DFT results

According to r2SCAN+rVV10 on rescaled r2SCAN geometries, P trapped at a vacancy of Al in CoAl (Pm-3m) (remark: not checked against measurements; run without spin, though r2SCAN would give the crystal moments; the small cell strains the interstitial, raising its energy) has a log10 of the vacancies per host atom needed to trap half of the P (100 °C) of -116.8, a log10 of the vacancies per host atom needed to trap half of the P (400 °C) of -64.6 and a log10 of the vacancies per host atom needed to trap half of the P (800 °C) of -40.4. According to PBEsol on rescaled r2SCAN geometries, the V_Co–P complex in CoSi (P2₁3) (remark: not checked against measurements) has a log10 of the vacancies per host atom needed to trap half of the P (100 °C) of -47.9, a log10 of the vacancies per host atom needed to trap half of the P (400 °C) of -26.5 and a log10 of the vacancies per host atom needed to trap half of the P (800 °C) of -16.6. According to RPBE on rescaled r2SCAN geometries, the V_Si–P complex in ZrSi₂ (Cmcm) (the lowest of the inequivalent Si sites) (remark: not checked against measurements) has a log10 of the vacancies per host atom needed to trap half of the P (100 °C) of -51.1, a log10 of the vacancies per host atom needed to trap half of the P (400 °C) of -28.3 and a log10 of the vacancies per host atom needed to trap half of the P (800 °C) of -17.7. According to PBEsol on rescaled r2SCAN geometries, the V_N–P complex in MoN (Pnma) (remark: not checked against measurements; the small cell strains the interstitial, raising its energy) has a log10 of the vacancies per host atom needed to trap half of the P (100 °C) of -58.4, a log10 of the vacancies per host atom needed to trap half of the P (400 °C) of -32.3 and a log10 of the vacancies per host atom needed to trap half of the P (800 °C) of -20.3.